Computed values

hexagonal cadmium sulfide (10-10)/hexagonal InGaO₃(10-10) heterojunction
functional: r2SCAN+rVV10 with HSE06 band edges
valence band offset of the film with respect to the substrate: 1.05 eV
conduction band offset of the film with respect to the substrate: -0.06 eV

monoclinic yttrium tantalate (11-1)/monoclinic hafnium oxide (11-1) heterojunction
functional: r2SCAN+rVV10 with HSE06 band edges
valence band offset of the film with respect to the substrate: -0.44 eV
conduction band offset of the film with respect to the substrate: -0.48 eV